Formula  Symmetry  Case  Functional  Result
monoclinic HfO2  P21/c, No. 14  N_{O}–Ba_{Hf} center  PBE0  metastable ε(+/2+) − Ev 2.41 eV
hexagonal Ba5Ga2Al3Sn  P-6m2, No. 187  (10-11)-oriented surface, outermost layer Al, subsurface Ba and, on the other side, outermost layer Ga, subsurface Ba  r²SCAN  surface energy averaged over both terminations 0.66 J/m2; half the trace of the mean surface stress tensor (tensile positive) 0.3 N/m
monoclinic V2O3(SeO4)2  C2/c, No. 15  point defect O_{i}  HSE  ε(0/2+) − Ev 1.82 eV; Ec − ε(0/2+) 1.91 eV
4H-SiC  P63mc  F on C's site next to P on C's site  r²SCAN  binding energy Eb (F_{C}^{•} + P_{C}^{•} -> (F_{C}–P_{C})^{••}, positive means attraction) 0.62 eV; binding energy Eb (F_{C}^{×} + P_{C}^{•} -> (F_{C}–P_{C})^{•}, positive means attraction) 1.09 eV; binding energy Eb (F_{C}′ + P_{C}^{•} -> (F_{C}–P_{C})^{×}, positive means attraction) 1.51 eV
trigonal SrRh2O6  P-31m, No. 162  (10-10)-oriented surface, outermost layer a half-occupied layer of SrO2, subsurface Rh  r²SCAN  mean tensile surface stress (τ11 + τ22)/2 -1.0 N/m
orthorhombic ordered W0.5Mo0.5S2  Amm2, No. 38  point defect Ni_{W}, in the growth that favours it most  r²SCAN+rVV10 with HSE06 band edges  midgap formation energy 2.83 eV
Mo0.75Mn0.25O2  P42/mnm, No. 136  configurationally random alloy  r²SCAN+U  average volume per atom 11.2 A^3/atom
Ta7Se12  C2/m  -  r²SCAN+rVV10  net magnetic moment of the monolayer 0.57 μB per formula unit; layer thickness z_max − z_min from atomic coordinates 9.85 Å; relaxation strain of the exfoliated layer 0.0 %; stacking period per layer in the parent crystal 13.02 Å; shortest distance between atoms in adjacent layers 3.73 Å